CuAu-ordered GaAlAs2 in P-4m2, Pb on Ga's site, an ordered alloy; DD-RSH-CAM; nearest-neighbor Pb-As distance (charge state +1): 2.64 Å; Pb dopant offset from the lattice site at q = +1: 0.01 Å; nearest-neighbor Pb-As distance (charge state 0): 2.72 Å; Pb dopant offset from the lattice site at q = 0: 0.08 Å; nearest-neighbor Pb-As distance (charge state -1): 2.78 Å; Pb dopant offset from the lattice site at q = -1: 0.42 Å